DFT results

Compound; Space group; Case; Functional; Remark; CBM depth below vacuum [eV]; lab value
CdZnSSe; R3m; (11-20) surface, 8.0 Å film; PBEsol; -; 4.09; -
GaNbO4; Cmmm; (010) surface, 6.7 Å thick film; PBE; -; 4.48; -
MoO3-II; -; ultrathin sheet, layer count 2; optB88-vdW; -; 6.99; MoO3 (Pnma): electron affinity = 6.4 eV
B3As2Sb; P3m1; (11-20) surface, 7.0 Å thick film; PBEsol; -; 4.77; -
ordered In0.2Ga0.8P; Imm2; (100) surface, 4.0 Å thick film; HSE06@PBE; -; 3.44; -
3R-MoS2; -; ultrathin sheet, layer count 5; LDA; doubtful; 4.28; MoS2 (P63/mmc): electron affinity = 4 eV
LaYO3; P21/m; (010) surface, 3.8 Å thick film; WC; -; 0.74; -
SnGeSeTe; R3m; (11-20) surface, 4.2 Å film; HSE06@PBE; -; 3.66; -
SnS; Pnma; (010) surface, 8.1 Å thick film; SCAN; -; 4.00; SnS (Pnma): electron affinity = 3.65 eV (single crystal, 300 K, XPS and IPES)
Ga2AlP3; Imm2; (010) surface, 17.5 Å thick film; LDA; -; 4.59; -
ordered Hf0.5Ti0.5O2; Pc; (010) surface, 14.7 Å thick film; LDA; -; 4.99; -
ordered ZnS0.4Se0.4Te0.2; Imm2; (010) surface, 8.0 Å thick film; PBEsol; -; 3.71; -
GaN; -; (10-10) slab, slab thickness of about 11 Å; HSE06@PBE; -; 3.88; -
GeSb2Se4; R3m; ultrathin sheet, 1L; LAK; doubtful; 4.36; -
wolframite InTaO4; -; (001) surface, 7.8 Å thick film; optB88-vdW; -; 4.06; -
ordered Cs0.5Rb0.5Cl; P-3m1; (10-10) surface, 16.0 Å thick film; PBEsol; -; 1.76; -
chalcopyrite CuInTe2; -; (110) surface, 4.5 Å thick film; PBE; -; 3.89; -
Ga3Se2S; -; sheet; r²SCAN; -; 3.81; -
PbZnPF; P4/nmm; (100) surface, 4.0 Å film; HSE06@PBE; -; 2.72; -
ordered Ga0.25Al0.75N; P3m1; (11-20) surface, 4.7 Å thick film; PBEsol; -; 3.71; -
InGaP2; P3m1; (11-20) surface, 8.0 Å film; revPBE+D3(BJ); -; 3.60; -
MoW3S8; R3m; sheet, 2 layers; PBE0@PBE; -; 3.35; -
ordered Hf0.75Zr0.25Se2; P2/m; ultrathin sheet, layer count 2; PBE; -; 5.10; -
YAl4N5; C2/m; (100) surface, 8.7 Å thick film; r²SCAN; -; 4.90; -